r²SCAN predicts that the (110) facet of TiNbCN [I4_1md] (7.7 Å slab) has a mean nearest-neighbour (NN) spacing of 2.060 Å, a slab thickness between the outermost nuclei of 6.234 Å and a minimum interatomic distance of 2.004 Å.
r²SCAN gives the (010) facet of Ba2IrO3 [Immm] (8.0 Å slab) a mean nearest-neighbour (NN) spacing of 2.176 Å, a slab thickness between the outermost nuclei of 6.148 Å and a minimum interatomic distance of 1.943 Å.
r²SCAN gives the (10-10) surface of Mg3Y3Rh2Zn [P-62m] (19.2 Å film) a mean nearest-neighbour (NN) spacing of 2.782 Å, a slab thickness between the outermost nuclei of 18.06 Å and a minimum interatomic distance of 2.638 Å.
HSE gives the (010) surface of Cs2PdS2 [Immm] (11.0 Å film) a mean nearest-neighbour (NN) spacing of 2.776 Å, a slab thickness between the outermost nuclei of 10.28 Å and a minimum interatomic distance of 2.388 Å.
HSE06+D3 gives a sheet of CaSb2F12 [P-1] (1 layer thick) a mean nearest-neighbour (NN) spacing of 1.920 Å, a distance between the outermost atomic planes of 7.614 Å, a unit-cell parameter a of 5.302 Å and a lattice parameter b of 5.768 Å.
GGA-PBEsol predicts that a (110) film of Sc2NiAl (ca. 9 Å thick, outermost aluminum exchanged for magnesium) has a mean nearest-neighbour (NN) spacing of 2.653 Å, a distance between the outermost atomic planes of 7.337 Å and a minimum distance d_min from a substitution site to any atom in the rest of the slab of 2.955 Å.
r²SCAN gives the (110) facet of Ta3Mo2 [I4/mmm] (9.1 Å slab) a mean nearest-neighbour (NN) spacing of 2.702 Å, a slab thickness between the outermost nuclei of 6.783 Å and a minimum interatomic distance of 2.666 Å.
r²SCAN gives the (100) facet of YNbSi [P4/nmm] (13.9 Å slab) a mean nearest-neighbour (NN) spacing of 2.770 Å, a slab thickness between the outermost nuclei of 12.06 Å and a minimum interatomic distance of 2.640 Å.
r²SCAN predicts that the (100) facet of V10Mo [C2/m] (5.3 Å slab) has a mean nearest-neighbour (NN) spacing of 2.403 Å, a slab thickness between the outermost nuclei of 4.527 Å and a minimum interatomic distance of 2.313 Å.
r²SCAN gives the (110) facet of ScZrN2 [P4/mmm] (11.3 Å slab) a mean nearest-neighbour (NN) spacing of 2.211 Å, a slab thickness between the outermost nuclei of 9.103 Å and a minimum interatomic distance of 2.125 Å.
GGA-PBEsol predicts that a (100) film of BaIn3Bi (ca. 7 Å thick, outermost indium exchanged for aluminum) has a mean nearest-neighbour (NN) spacing of 2.943 Å, a distance between the outermost atomic planes of 5.405 Å and a minimum distance d_min from a substitution site to any atom in the rest of the slab of 2.704 Å.
r²SCAN gives the (101) facet of La2Sc4Ge3O2 [I4/mmm] (4.2 Å slab) a mean nearest-neighbour (NN) spacing of 2.369 Å, a slab thickness between the outermost nuclei of 3.354 Å and a minimum interatomic distance of 2.071 Å.
r²SCAN predicts that the (010) surface of CdZnSSe [Pm] (10.1 Å film) has a mean nearest-neighbour (NN) spacing of 2.391 Å, a slab thickness between the outermost nuclei of 8.397 Å and a minimum interatomic distance of 2.249 Å.
r²SCAN predicts that the (100) facet of Sc5GeTe4 [I4/m] (18.2 Å slab) has a mean nearest-neighbour (NN) spacing of 2.759 Å, a slab thickness between the outermost nuclei of 17.98 Å and a minimum interatomic distance of 2.622 Å.
r²SCAN predicts that the (100) facet of Sc5Sb4S [I4/mmm] (6.0 Å slab) has a mean nearest-neighbour (NN) spacing of 2.788 Å, a slab thickness between the outermost nuclei of 4.531 Å and a minimum interatomic distance of 2.619 Å.
GGA-PBEsol predicts that the (010) surface of Sc6BiSe3 [P21/m] (7.7 Å film) has a mean nearest-neighbour (NN) spacing of 2.687 Å, a slab thickness between the outermost nuclei of 6.590 Å and a minimum interatomic distance of 2.560 Å.